{"compound": "HfAu2Al", "space_group": "Fm-3m", "method": "PET-OMAD-S (machine-learned potential)", "GH [GPa]": 20.60, "isotropic Young's modulus in the Voigt–Reuss–Hill (VRH) scheme [GPa]": 59.01, "elastic modulus C11 [GPa]": 158.7, "elastic modulus C12 [GPa]": 138.7, "elastic modulus C44 [GPa]": 33.27, "Voigt-Reuss-Hill Poisson ratio ν_VRH": 0.432}
{"compound": "NiPtCu2", "space_group": "I4/mmm", "method": "EAM (force field)", "GH [GPa]": 59.06, "isotropic Young's modulus in the Voigt–Reuss–Hill (VRH) scheme [GPa]": 159.8, "elastic modulus C11 [GPa]": 223.6, "elastic modulus C12 [GPa]": 168.7, "elastic modulus C13 [GPa]": 155.8, "elastic modulus C33 [GPa]": 218.7}